tetragonal Sr2Pt3AuSi4 in P-4m2, tetragonal by r²SCAN -> average atomic basin volume of strontium from Bader analysis 16.8 Å^3, average atomic basin volume of platinum from Bader analysis 25.0 Å^3, average atomic basin volume of gold from Bader analysis 22.5 Å^3, average atomic basin volume of silicon from Bader analysis 13.9 Å^3
orthorhombic VMnAlB2 in Amm2, orthorhombic by r²SCAN -> maximum integrated spin magnetization within an atomic sphere 2.57 Bohr magnetons
IrWSe4 in Cm by r2SCAN+rVV10 -> W–Se nearest-neighbor distance 2.41 Å, Ir–Se nearest-neighbor distance 2.48 Å
tetragonal Hf4PtGe in P4/mcc, tetragonal by r²SCAN -> DOS at EF with SOC 0.79 per eV per atom
CaPt2O6 in P-31m by r²SCAN -> interband imaginary permittivity ε″ at 3 eV 2.3, interband imaginary permittivity ε″ at 5 eV 4.8
cubic AgCu3Ni4O12 in Im-3, cubic by r2SCAN+U -> electron occupation of the 4d subshell per silver atom 9.6, occupied Ag 4d band centre relative to EF -2.07 eV, electron occupation of the 3d subshell per copper atom 9.0, occupied Cu 3d band centre relative to EF -4.28 eV, electron occupation of the 3d subshell per nickel atom 8.0, occupied Ni 3d band centre relative to EF -3.81 eV
Ca2CuSb2 in Cmc21 by r2SCAN+rVV10 -> EFG tensor eigenvalue Vzz for Cu -1.26 ×10²¹ V/m², electric field gradient asymmetry η at the copper nucleus 0.60, magnitude of the Cu quadrupole coupling constant 6.69 MHz, highest pure quadrupole resonance frequency of copper 3.54 MHz
tetragonal Ba4SnF10 in I4/m, tetragonal by r²SCAN -> E above hull 53 meV atom⁻¹, cohesive energy of the solid 5.14 eV/atom, calculated density 4.98 g cm⁻³, DFT+SOC formation energy -3.790 eV/atom
monoclinic ScNbS4 in C2/m, monoclinic by r2SCAN+rVV10 -> elastic stiffness C44 49.5 GPa, elastic stiffness C55 31.9 GPa, elastic stiffness C66 19.7 GPa, elastic stiffness C15 -8.7 GPa, elastic stiffness C25 -5.6 GPa, elastic stiffness C35 -33.6 GPa
rhombohedral SrCaNF in R3m, rhombohedral by HSE06 -> theoretical Eg^dir 2.79 eV, theoretical energy gap including spin-orbit interaction 2.73 eV
Y8NiGa2 in C2/m by r²SCAN -> volume dependence of the magnetic moment, ∂ln m/∂ln V 5.56, modulus of hydrostatic compression 52.0 GPa
hexagonal BaAg2Al in P6_3/mmc, hexagonal by r²SCAN -> ρλ along the worst axis 62.1 ×10⁻¹⁶ Ω m²
orthorhombic La6Cu5Ga in Cmmm, orthorhombic by r²SCAN -> width of the energy range where the principal components of Re ε differ in sign 0.00 eV, avg. Im ε_inter for λ from 800 to 2500 nm 33
trigonal NdSiBO5 in P3_1, trigonal by r2SCAN shifted to the HSE06 gap -> ordinary refractive index at 589 nm 1.76, c-axis refractive index at 589 nm 1.79
tetragonal V2NiRh in I4/mmm, tetragonal by r²SCAN -> interband imaginary permittivity ε″ at 0.5 eV 40, interband imaginary permittivity ε″ at 0.75 eV 36, interband imaginary permittivity ε″ at 1 eV 40, interband imaginary permittivity ε″ at 1.25 eV 45, interband imaginary permittivity ε″ at 1.5 eV 51, interband imaginary permittivity ε″ at 2 eV 39
rhombohedral YbZr4S8 in R-3m, rhombohedral by r²SCAN -> orbital-resolved DOS at EF for Yb 5d (eV⁻¹ per Yb atom) 0.20, orbital-resolved DOS at EF for Yb 4f (eV⁻¹ per Yb atom) 0.82, orbital-resolved DOS at EF for Zr 4d (eV⁻¹ per Zr atom) 0.75, orbital-resolved DOS at EF for S 3p (eV⁻¹ per S atom) 0.097